## gas-phase reaction GaCl2(NH2) → GaCl2 + NH2
a collision-limit estimate on PBE0-D3(BJ) results
remark: not checked against measurements
log10 of an upper bound on the high-pressure rate constant in s⁻¹ at 200 °C: -20.3
log10 of an upper bound on the high-pressure rate constant in s⁻¹ at 300 °C: -13.6
log10 of an upper bound on the high-pressure rate constant in s⁻¹ at 400 °C: -9.0

## gas-phase reaction BiCl2(NHtBu) → BiCl2 + NHtBu
a collision-limit estimate on ωB97M-V//PBE0-D3(BJ) results
remark: not checked against measurements
log10 of an upper bound on the high-pressure rate constant in s⁻¹ at 200 °C: -3.9
log10 of an upper bound on the high-pressure rate constant in s⁻¹ at 300 °C: 0.3
log10 of an upper bound on the high-pressure rate constant in s⁻¹ at 400 °C: 3.2

## the gas-phase reaction LaCl2(NMe2) → LaCl2 + NMe2
a collision-limit estimate on r²SCAN-D4//PBE0-D3(BJ) results
remark: not checked against measurements
log10 of an upper bound on the high-pressure rate constant in s⁻¹ at 200 °C: -19.3
log10 of an upper bound on the high-pressure rate constant in s⁻¹ at 300 °C: -12.6
log10 of an upper bound on the high-pressure rate constant in s⁻¹ at 400 °C: -7.9

## gas-phase reaction Hf(OMe)3(OtBu) → Hf(OMe)3 + OtBu
a collision-limit estimate on ωB97M-V//PBE0-D3(BJ) results
remark: not checked against measurements
log10 of an upper bound on the high-pressure rate constant in s⁻¹ at 200 °C: -33.5
log10 of an upper bound on the high-pressure rate constant in s⁻¹ at 300 °C: -23.9
log10 of an upper bound on the high-pressure rate constant in s⁻¹ at 400 °C: -17.1

## gas-phase reaction InCl3(py) → InCl3 + pyridine, py: pyridine
a collision-limit estimate on ωB97M(2)//PBE0-D3(BJ) results
remark: not checked against measurements
log10 of an upper bound on the high-pressure rate constant in s⁻¹ at 200 °C: 2.4
log10 of an upper bound on the high-pressure rate constant in s⁻¹ at 300 °C: 5.2
log10 of an upper bound on the high-pressure rate constant in s⁻¹ at 400 °C: 7.1

## the gas-phase reaction SiH3(NC4H8) → SiH3 + NC4H8, NC4H8: pyrrolidino
a collision-limit estimate on r²SCAN-D4//PBE0-D3(BJ) results
remark: not checked against measurements
log10 of an upper bound on the high-pressure rate constant in s⁻¹ at 200 °C: -18.0
log10 of an upper bound on the high-pressure rate constant in s⁻¹ at 300 °C: -11.5
log10 of an upper bound on the high-pressure rate constant in s⁻¹ at 400 °C: -7.0

## gas-phase reaction As(NHtBu)3 → As(NHtBu)2 + NHtBu
a collision-limit estimate on PBE0-D3(BJ) results
remark: not checked against measurements
log10 of an upper bound on the high-pressure rate constant in s⁻¹ at 200 °C: -7.0
log10 of an upper bound on the high-pressure rate constant in s⁻¹ at 300 °C: -2.0
log10 of an upper bound on the high-pressure rate constant in s⁻¹ at 400 °C: 1.6

## gas-phase reaction BCl2(dmae) → BCl2 + dmae, dmae: 2-dimethylaminoethoxo
a collision-limit estimate on CCSD(T)//PBE0-D3(BJ) results
remark: not checked against measurements
log10 of an upper bound on the high-pressure rate constant in s⁻¹ at 200 °C: -48.7
log10 of an upper bound on the high-pressure rate constant in s⁻¹ at 300 °C: -36.5
log10 of an upper bound on the high-pressure rate constant in s⁻¹ at 400 °C: -27.9

## gas-phase reaction InMe2(OSiH3) → InMe2 + OSiH3
a collision-limit estimate on ωB97M(2)//PBE0-D3(BJ) results
remark: not checked against measurements
log10 of an upper bound on the high-pressure rate constant in s⁻¹ at 200 °C: -28.8
log10 of an upper bound on the high-pressure rate constant in s⁻¹ at 300 °C: -20.5
log10 of an upper bound on the high-pressure rate constant in s⁻¹ at 400 °C: -14.7

## the gas-phase reaction Mo(OtBu)5 → Mo(OtBu)4 + OtBu
a collision-limit estimate on r²SCAN-D4//PBE0-D3(BJ) results
remark: not checked against measurements; a ground state's spin is unsure
log10 of an upper bound on the high-pressure rate constant in s⁻¹ at 200 °C: -9.8
log10 of an upper bound on the high-pressure rate constant in s⁻¹ at 300 °C: -4.5
log10 of an upper bound on the high-pressure rate constant in s⁻¹ at 400 °C: -0.8

## the gas-phase reaction CoCp(chd) → Co(chd) + Cp, chd: 1,3-cyclohexadiene
a collision-limit estimate on ωB97M-V//PBE0-D3(BJ) results
remark: not checked against measurements; unsure, as CCSD(T) disagrees; a ground state's spin is unsure
log10 of an upper bound on the high-pressure rate constant in s⁻¹ at 200 °C: -24.3
log10 of an upper bound on the high-pressure rate constant in s⁻¹ at 300 °C: -16.4
log10 of an upper bound on the high-pressure rate constant in s⁻¹ at 400 °C: -10.9

## the gas-phase reaction ZnMe(OH) → ZnMe + OH
a collision-limit estimate on CCSD(T)//PBE0-D3(BJ) results
remark: not checked against measurements
log10 of an upper bound on the high-pressure rate constant in s⁻¹ at 200 °C: -31.5
log10 of an upper bound on the high-pressure rate constant in s⁻¹ at 300 °C: -23.1
log10 of an upper bound on the high-pressure rate constant in s⁻¹ at 400 °C: -17.1

## gas-phase reaction Se(vinyl)2 → Se(vinyl) + vinyl
a collision-limit estimate on CCSD(T)//PBE0-D3(BJ) results
remark: not checked against measurements
log10 of an upper bound on the high-pressure rate constant in s⁻¹ at 200 °C: -14.2
log10 of an upper bound on the high-pressure rate constant in s⁻¹ at 300 °C: -8.5
log10 of an upper bound on the high-pressure rate constant in s⁻¹ at 400 °C: -4.4

## the gas-phase reaction [Ca(OiPr)2]2 → 2 Ca(OiPr)2
a collision-limit estimate on ωB97M(2)//PBE0-D3(BJ) results
remark: not checked against measurements
log10 of an upper bound on the high-pressure rate constant in s⁻¹ at 200 °C: -5.5
log10 of an upper bound on the high-pressure rate constant in s⁻¹ at 300 °C: -0.7
log10 of an upper bound on the high-pressure rate constant in s⁻¹ at 400 °C: 2.7

## the gas-phase reaction ZrMe(NMe2)3 → Zr(NMe2)3 + Me
a collision-limit estimate on r²SCAN-D4//PBE0-D3(BJ) results
remark: not checked against measurements
log10 of an upper bound on the high-pressure rate constant in s⁻¹ at 200 °C: -13.4
log10 of an upper bound on the high-pressure rate constant in s⁻¹ at 300 °C: -7.9
log10 of an upper bound on the high-pressure rate constant in s⁻¹ at 400 °C: -4.1

## the gas-phase reaction GeCl3(dmp) → GeCl3 + dmp, dmp: 3-dimethylaminopropyl
a collision-limit estimate on CCSD(T)//PBE0-D3(BJ) results
remark: not checked against measurements
log10 of an upper bound on the high-pressure rate constant in s⁻¹ at 200 °C: -16.8
log10 of an upper bound on the high-pressure rate constant in s⁻¹ at 300 °C: -10.2
log10 of an upper bound on the high-pressure rate constant in s⁻¹ at 400 °C: -5.5

## the gas-phase reaction [ZnMeCl]2 → 2 ZnMeCl
a collision-limit estimate on ωB97M(2)//PBE0-D3(BJ) results
remark: not checked against measurements
log10 of an upper bound on the high-pressure rate constant in s⁻¹ at 200 °C: 8.9
log10 of an upper bound on the high-pressure rate constant in s⁻¹ at 300 °C: 10.2
log10 of an upper bound on the high-pressure rate constant in s⁻¹ at 400 °C: 11.0

## gas-phase reaction LaCl2(NHMe) → LaCl2 + NHMe
a collision-limit estimate on ωB97M-V//PBE0-D3(BJ) results
remark: not checked against measurements
log10 of an upper bound on the high-pressure rate constant in s⁻¹ at 200 °C: -25.2
log10 of an upper bound on the high-pressure rate constant in s⁻¹ at 300 °C: -17.6
log10 of an upper bound on the high-pressure rate constant in s⁻¹ at 400 °C: -12.2

## the gas-phase reaction BCl2(OSiMe3) → BCl2 + OSiMe3
a collision-limit estimate on CCSD(T)//PBE0-D3(BJ) results
remark: not checked against measurements
log10 of an upper bound on the high-pressure rate constant in s⁻¹ at 200 °C: -50.1
log10 of an upper bound on the high-pressure rate constant in s⁻¹ at 300 °C: -37.9
log10 of an upper bound on the high-pressure rate constant in s⁻¹ at 400 °C: -29.3

## the gas-phase reaction TeMe(SMe) → TeMe + SMe
a collision-limit estimate on ωB97M-V//PBE0-D3(BJ) results
remark: not checked against measurements; spin-orbit coupling is treated only roughly
log10 of an upper bound on the high-pressure rate constant in s⁻¹ at 200 °C: -5.0
log10 of an upper bound on the high-pressure rate constant in s⁻¹ at 300 °C: -1.1
log10 of an upper bound on the high-pressure rate constant in s⁻¹ at 400 °C: 1.6

## gas-phase reaction ZnCl(OMe) → ZnCl + OMe
a collision-limit estimate on r²SCAN-D4//PBE0-D3(BJ) results
remark: not checked against measurements
log10 of an upper bound on the high-pressure rate constant in s⁻¹ at 200 °C: -17.3
log10 of an upper bound on the high-pressure rate constant in s⁻¹ at 300 °C: -11.2
log10 of an upper bound on the high-pressure rate constant in s⁻¹ at 400 °C: -6.9

## gas-phase reaction GeMe3(NMe2) → GeMe3 + NMe2
a collision-limit estimate on ωB97M-V//PBE0-D3(BJ) results
remark: not checked against measurements
log10 of an upper bound on the high-pressure rate constant in s⁻¹ at 200 °C: -15.1
log10 of an upper bound on the high-pressure rate constant in s⁻¹ at 300 °C: -9.1
log10 of an upper bound on the high-pressure rate constant in s⁻¹ at 400 °C: -4.9

## gas-phase reaction SiMe(NMe2)3 → SiMe(NMe2)2 + NMe2
a collision-limit estimate on ωB97M-V//PBE0-D3(BJ) results
remark: not checked against measurements
log10 of an upper bound on the high-pressure rate constant in s⁻¹ at 200 °C: -25.2
log10 of an upper bound on the high-pressure rate constant in s⁻¹ at 300 °C: -17.2
log10 of an upper bound on the high-pressure rate constant in s⁻¹ at 400 °C: -11.6

## gas-phase reaction Zn(OSiMe3)2 → Zn(OSiMe3) + OSiMe3
a collision-limit estimate on CCSD(T)//PBE0-D3(BJ) results
remark: not checked against measurements
log10 of an upper bound on the high-pressure rate constant in s⁻¹ at 200 °C: -30.3
log10 of an upper bound on the high-pressure rate constant in s⁻¹ at 300 °C: -21.6
log10 of an upper bound on the high-pressure rate constant in s⁻¹ at 400 °C: -15.5

## gas-phase reaction MoO2Cl2(NH2Me) → MoO2Cl2 + MeNH2
a collision-limit estimate on ωB97M(2)//PBE0-D3(BJ) results
remark: not checked against measurements
log10 of an upper bound on the high-pressure rate constant in s⁻¹ at 200 °C: 8.9
log10 of an upper bound on the high-pressure rate constant in s⁻¹ at 300 °C: 10.6
log10 of an upper bound on the high-pressure rate constant in s⁻¹ at 400 °C: 11.8

## gas-phase reaction AuCl(CO) → AuCl + CO
a collision-limit estimate on ωB97M-V//PBE0-D3(BJ) results
remark: not checked against measurements
log10 of an upper bound on the high-pressure rate constant in s⁻¹ at 200 °C: -4.2
log10 of an upper bound on the high-pressure rate constant in s⁻¹ at 300 °C: -0.3
log10 of an upper bound on the high-pressure rate constant in s⁻¹ at 400 °C: 2.4

## gas-phase reaction ZrCl3(NH2) → ZrCl3 + NH2
a collision-limit estimate on ωB97M-V//PBE0-D3(BJ) results
remark: not checked against measurements
log10 of an upper bound on the high-pressure rate constant in s⁻¹ at 200 °C: -28.6
log10 of an upper bound on the high-pressure rate constant in s⁻¹ at 300 °C: -20.7
log10 of an upper bound on the high-pressure rate constant in s⁻¹ at 400 °C: -15.2

## gas-phase reaction ZnCpCl → ZnCl + Cp
a collision-limit estimate on ωB97M-V//PBE0-D3(BJ) results
remark: not checked against measurements; unsure, as CCSD(T) disagrees
log10 of an upper bound on the high-pressure rate constant in s⁻¹ at 200 °C: -11.9
log10 of an upper bound on the high-pressure rate constant in s⁻¹ at 300 °C: -6.5
log10 of an upper bound on the high-pressure rate constant in s⁻¹ at 400 °C: -2.6

## gas-phase reaction Ti(vinyl)4 → Ti(vinyl)3 + vinyl
a collision-limit estimate on ωB97M(2)//PBE0-D3(BJ) results
remark: not checked against measurements
log10 of an upper bound on the high-pressure rate constant in s⁻¹ at 200 °C: -9.6
log10 of an upper bound on the high-pressure rate constant in s⁻¹ at 300 °C: -4.7
log10 of an upper bound on the high-pressure rate constant in s⁻¹ at 400 °C: -1.2

## the gas-phase reaction ZrCp2H2 → ZrCp2H + H
a collision-limit estimate on ωB97M(2)//PBE0-D3(BJ) results
remark: not checked against measurements
log10 of an upper bound on the high-pressure rate constant in s⁻¹ at 200 °C: -14.6
log10 of an upper bound on the high-pressure rate constant in s⁻¹ at 300 °C: -9.0
log10 of an upper bound on the high-pressure rate constant in s⁻¹ at 400 °C: -5.1

## gas-phase reaction [Ga(NEt2)]2 → 2 Ga(NEt2)
a collision-limit estimate on ωB97M(2)//PBE0-D3(BJ) results
remark: not checked against measurements
log10 of an upper bound on the high-pressure rate constant in s⁻¹ at 200 °C: 10.1
log10 of an upper bound on the high-pressure rate constant in s⁻¹ at 300 °C: 11.6
log10 of an upper bound on the high-pressure rate constant in s⁻¹ at 400 °C: 12.7

## gas-phase reaction V(NMe2)4 → V(NMe2)3 + NMe2
a collision-limit estimate on ωB97M-V//PBE0-D3(BJ) results
remark: not checked against measurements
log10 of an upper bound on the high-pressure rate constant in s⁻¹ at 200 °C: -10.1
log10 of an upper bound on the high-pressure rate constant in s⁻¹ at 300 °C: -4.8
log10 of an upper bound on the high-pressure rate constant in s⁻¹ at 400 °C: -1.0